Simulation summary

Task: estimate the HSE result for the (100) surface plane of intermetallic La3Cu (space group Pnma) (10.5 Å film).
Answer: E_vac − E_F 2.9 eV

Task: estimate the DFT-LDA result for the (100) surface plane of intermetallic VPt7 (space group I4/mmm) (9.7 Å film) (remark: doubtful).
Answer: E_vac − E_F 5.5 eV

Task: estimate the HISS result for the (010) surface of Ba2Pt2In (space group C2/c) (9.3 Å film).
Answer: E_vac − E_F 2.7 eV

Q: What does rev-vdW-DF2 give for the (100) surface plane of intermetallic IrRh3 (space group I4/mmm) (7.6 Å film)?
A: The E_vac − E_F is 5.5 eV.